DFT results

When InGaZnO4:Sb (R3m, 25% substitution on the Zn site, [Sb] = 3.1×10²¹ cm⁻³) (crystal with Ga and Zn in separate layers, periodic array of neutral dopants, at the undoped r2SCAN lattice, site symmetry 1, no spin-orbit coupling) is calculated with DFT (r2SCAN) (remark: not checked against measurements; the host is distorted throughout the cell; another form is close in energy, and other methods may prefer it; the Fermi level is uncertain), the Fermi level above the conduction band edge is 1.236 eV.

We ran LAK on r2SCAN geometries on cubic In2O3 (space group Ia-3) in which P replaces 3.12% of the In atoms (9.5×10²⁰ cm⁻³) (periodic array of neutral dopants, site beside 6 O, at the undoped r2SCAN lattice, site symmetry 2, no spin-orbit coupling) (remark: not checked against measurements) and found that its Fermi level above the conduction band edge is 1.624 eV.

We ran LAK on r2SCAN geometries on GaAlAs2 (P-4m2) with Te on 6.25% of the As sites (1.4×10²¹ cm⁻³) (ordered alloy, periodic array of neutral dopants, at the undoped r2SCAN lattice, no spin-orbit coupling) (remark: not checked against measurements; the sampled k-points may miss some valleys) and found that its Fermi level above the conduction band edge (undoped host with as many electrons in jellium) is 0.496 eV.

We ran DFT (r2SCAN) on Zn2SnO4 (P4122) doped to 3.1×10²¹ cm⁻³ with In on the Zn sublattice (12.5% of sites) (periodic array of neutral dopants, site beside 4 O, at the undoped r2SCAN lattice, site symmetry 2, no spin-orbit coupling) (remark: not checked against measurements; another form is close in energy, and other methods may prefer it) and found that its Fermi level above the conduction band edge (undoped host with as many electrons in jellium) is 1.935 eV.

When bulk AlSb (F-43m) in which Se substitutes for 6.25% of the Sb (N_Se = 1.1×10²¹ cm⁻³) (periodic array of neutral dopants, at the undoped r2SCAN+rVV10 lattice, no spin-orbit coupling) is calculated with TASK on r2SCAN geometries (remark: not checked against measurements; the sampled k-points may miss some valleys), the Fermi level above the conduction band edge (undoped host with as many electrons in jellium) is 0.312 eV.

We ran TASK on r2SCAN geometries on GaP:S (F-43m, N_S = 3.9×10²⁰ cm⁻³, 1.56% of P sites) (periodic array of neutral dopants, at the undoped r2SCAN lattice, no spin-orbit coupling) (remark: not checked against measurements) and found that its Fermi level above the conduction band edge (undoped host with as many electrons in rigid bands) is 0.146 eV and its density of states at the Fermi level (undoped host with as many electrons in rigid bands) is 4.2e+21 per eV per cm³.

We ran LAK on r2SCAN geometries on GaSb:Ge (F-43m, N_Ge = 2.7×10²⁰ cm⁻³, 1.56% of Ga sites) (periodic array of neutral dopants, at the undoped r2SCAN+rVV10 lattice, no spin-orbit coupling) (remark: not checked against measurements) and found that its Fermi level above the conduction band edge (undoped host with as many electrons in rigid bands) is 0.349 eV and its density of states at the Fermi level (undoped host with as many electrons in rigid bands) is 2e+21 per eV per cm³.

We ran TASK on r2SCAN geometries on InAlP2, P-4m2 phase, with 6.25% of P replaced by Te (1.4 × 10^21 cm^-3) (ordered alloy, periodic array of neutral dopants, at the undoped r2SCAN lattice, no spin-orbit coupling) (remark: not checked against measurements) and found that its Fermi level above the conduction band edge (undoped host with as many electrons in rigid bands) is 0.275 eV and its density of states at the Fermi level (undoped host with as many electrons in rigid bands) is 6.9e+21 per eV per cm³.

When R3m-structured InGaZnO4 with 4.9×10²⁰ W atoms per cubic centimeter in place of 4% of its In atoms (crystal with Ga and Zn in separate layers, periodic array of neutral dopants, at the undoped r2SCAN lattice, site symmetry 3m, no spin-orbit coupling) is calculated with DFT (r2SCAN) (remark: not checked against measurements; dopant states pin the Fermi level, so the carrier count is an estimate), the Fermi level above the conduction band edge is 0.677 eV.

When cubic SrTiO3 (Pm-3m) with La at 12.5% of the Sr positions and a dopant density of 2.1 × 10²¹ /cm³ (periodic array of neutral dopants, at the undoped r2SCAN lattice, no spin-orbit coupling) is calculated with DFT (r2SCAN) (remark: not checked against measurements; forms that distort the whole host were lower), the Fermi level above the conduction band edge (undoped host with as many electrons in rigid bands) is 0.220 eV and the density of states at the Fermi level (undoped host with as many electrons in rigid bands) is 1.6e+22 per eV per cm³.

When rutile GeO2 (P42/mnm) with F at 1.04% of the O positions and a dopant density of 7.5 × 10²⁰ /cm³ (periodic array of neutral dopants, at the undoped r2SCAN lattice, no spin-orbit coupling) is calculated with TASK on r2SCAN geometries (remark: not checked against measurements), the Fermi level above the conduction band edge (undoped host with as many electrons in jellium) is 0.836 eV.

When GaSb (F-43m) with Se on 1.56% of the Sb sites (2.7×10²⁰ cm⁻³) (periodic array of neutral dopants, at the undoped r2SCAN+rVV10 lattice, no spin-orbit coupling) is calculated with DFT (r2SCAN) (remark: not checked against measurements), the Fermi level above the conduction band edge (undoped host with as many electrons in rigid bands) is 0.424 eV and the density of states at the Fermi level (undoped host with as many electrons in rigid bands) is 1.9e+21 per eV per cm³.

We ran LAK on r2SCAN geometries on α-Ga2O3 (R-3c) with Ce/(Ce+Ga) = 6.25% (2.6×10²¹ cm⁻³) (periodic array of neutral dopants, at the undoped r2SCAN lattice, no spin-orbit coupling) (remark: not checked against measurements; the band is ill-defined, so it's taken as rigid; dopant states pin the Fermi level, so the carrier count is an estimate) and found that its Fermi level above the conduction band edge is 0.187 eV.

We ran LAK on r2SCAN geometries on Zn2SnO4 (P4122) doped to 3.1×10²¹ cm⁻³ with W on the Zn sublattice (12.5% of sites) (periodic array of neutral dopants, site beside 6 O, at the undoped r2SCAN lattice, site symmetry 2, no spin-orbit coupling) (remark: not checked against measurements) and found that its Fermi level above the conduction band edge (undoped host with as many electrons in rigid bands) is 1.902 eV and its density of states at the Fermi level (undoped host with as many electrons in rigid bands) is 3.5e+21 per eV per cm³.

When anatase TiO2 (I41/amd) with F on 0.781% of the O sites (4.6×10²⁰ cm⁻³) (periodic array of neutral dopants, at the undoped r2SCAN lattice, no spin-orbit coupling) is calculated with TASK on r2SCAN geometries (remark: not checked against measurements), the Fermi level above the conduction band edge (undoped host with as many electrons in jellium) is 0.201 eV.

When Mo-doped Zn2SnO4 (P4122) with 3.12% of the Zn sites substituted (7.7×10²⁰ cm⁻³) (periodic array of neutral dopants, site beside 6 O, at the undoped r2SCAN lattice, no spin-orbit coupling) is calculated with LAK on r2SCAN geometries (remark: not checked against measurements), the Fermi level above the conduction band edge (undoped host with as many electrons in jellium) is 0.947 eV.

When 2H-MoTe2 (P63/mmc) with a substitutional Br_Te density of 4.1×10²⁰ cm⁻³ (1.56% of the Te sublattice) (bulk layered crystal, periodic array of neutral dopants, at the undoped r2SCAN+rVV10 lattice, site symmetry 3m, no spin-orbit coupling) is calculated with LAK on r2SCAN+rVV10 geometries (remark: not checked against measurements; another form is close in energy, and other methods may prefer it), the Fermi level above the conduction band edge (undoped host with as many electrons in rigid bands) is 0.105 eV and the density of states at the Fermi level (undoped host with as many electrons in rigid bands) is 6.2e+21 per eV per cm³.

When bulk GaSb (F-43m) in which S substitutes for 6.25% of the Sb (N_S = 1.1×10²¹ cm⁻³) (periodic array of neutral dopants, at the undoped r2SCAN+rVV10 lattice, no spin-orbit coupling) is calculated with DFT (r2SCAN) (remark: not checked against measurements; the sampled k-points may miss some valleys), the Fermi level above the conduction band edge (undoped host with as many electrons in jellium) is 0.645 eV.

We ran DFT (r2SCAN) on GaP:Sn (F-43m, N_Sn = 7.7×10²⁰ cm⁻³, 3.12% of Ga sites) (periodic array of neutral dopants, at the undoped r2SCAN lattice, no spin-orbit coupling) (remark: not checked against measurements) and found that its Fermi level above the conduction band edge (undoped host with as many electrons in rigid bands) is 0.215 eV and its density of states at the Fermi level (undoped host with as many electrons in rigid bands) is 6.6e+21 per eV per cm³.

We ran HSE06 on r2SCAN geometries on cubic BN (F-43m) with Si on 3.12% of the B sites (2.7×10²¹ cm⁻³) (periodic array of neutral dopants, at the undoped r2SCAN lattice, no spin-orbit coupling) (remark: not checked against measurements) and found that its Fermi level above the conduction band edge (undoped host with as many electrons in rigid bands) is 0.762 eV and its density of states at the Fermi level (undoped host with as many electrons in rigid bands) is 5.7e+21 per eV per cm³.

We ran DFT (r2SCAN) on Zn2SnO4 (P4122) doped to 3.1×10²¹ cm⁻³ with Ti on the Zn sublattice (12.5% of sites) (periodic array of neutral dopants, site beside 6 O, at the undoped r2SCAN lattice, no spin-orbit coupling) (remark: not checked against measurements; the Fermi level is uncertain) and found that its Fermi level above the conduction band edge is 1.774 eV.

We ran DFT (r2SCAN) on MgZnO2(Pmc21):Al_Zn 12.5%, 2.6×10²¹ cm⁻³ (ordered alloy, periodic array of neutral dopants, at the undoped r2SCAN lattice, no spin-orbit coupling) (remark: not checked against measurements) and found that its Fermi level above the conduction band edge (undoped host with as many electrons in jellium) is 1.576 eV.

We ran HSE06 on r2SCAN geometries on P-4m2 GaAlAs2 with 6.8×10²⁰ Si atoms/cm³ occupying 6.25% of the Ga positions (ordered alloy, periodic array of neutral dopants, at the undoped r2SCAN lattice, no spin-orbit coupling) (remark: not checked against measurements) and found that its Fermi level above the conduction band edge (undoped host with as many electrons in rigid bands) is 0.400 eV and its density of states at the Fermi level (undoped host with as many electrons in rigid bands) is 4.9e+21 per eV per cm³.

When MgZnO2 (Pmc21) with Ce on 6.25% of the Zn sites (1.3×10²¹ cm⁻³) (ordered alloy, periodic array of neutral dopants, at the undoped r2SCAN lattice, no spin-orbit coupling) is calculated with HSE06 on r2SCAN geometries (remark: not checked against measurements), the Fermi level above the conduction band edge is 1.097 eV.